DFT results

GaAl2N2Sb (P21) | r²SCAN | m_h* (harmonic average over directions) 0.472 mₑ | Hill-averaged shear modulus G_H 68.10 GPa | VRH Young's modulus 173.6 GPa | Poisson's ratio (Voigt–Reuss–Hill average) 0.275 | polycrystalline longitudinal sound velocity 6.578 km s⁻¹
sodium scandium bismuth oxide NaScBi2O6 (R3) | PBEsol (remark: doubtful) | m_h* (harmonic average over directions) 1.684 mₑ